Simulation summary

Formula	Symmetry	Case	Functional	Calculated band gap [eV]
tetragonal InScCu2O2Te2	#99	-	HSE06	0.00
cubic GeN2	#205	on the lattice of SiN2	GLLB-SC	5.76